Calculated properties

## Cu3ZnInSnO6 in C2
HSE results
formation energy from the elements: -1.20 eV/atom

## MgSc6N7 in R-3
r²SCAN results
formation energy from the elements: -1.91 eV/atom

## Cs2TlBiSe3 in P213
r²SCAN+rVV10 results
formation energy from the elements: -0.89 eV/atom

## monoclinic Bi2Ni2CoS2 in C2/m
r²SCAN+rVV10 results
formation energy from the elements: -0.27 eV/atom

## orthorhombic Zn8MgCuS9Cl in Pmc2_1
r²SCAN+rVV10 results
formation energy from the elements: -1.01 eV/atom

## orthorhombic HfO2 in Pbca
r²SCAN results
formation energy from the elements: -3.79 eV/atom
observed: HfO2 (monoclinic, P21/c): formation enthalpy = -1144.7 kJ/mol, or -3.9547 eV/atom (298 K)

## orthorhombic Al4GaRu4Ge in Pmma
r²SCAN-L results
formation energy from the elements: -0.56 eV/atom

## Pt5Si4 in P21/m
DFT-LDA results
formation energy from the elements: -0.72 eV/atom

## tetragonal Mg3Y2Ge3O12 in I4_1/acd
r²SCAN results
formation energy from the elements: -2.76 eV/atom

## monoclinic V8Ni2O15 in C2/c
r²SCAN results
formation energy from the elements: -2.43 eV/atom

## AsS3 in C2
r²SCAN+rVV10 results
formation energy from the elements: -0.04 eV/atom

## CsNaCa6Ge2As2 in P2/m
r²SCAN results
formation energy from the elements: -0.85 eV/atom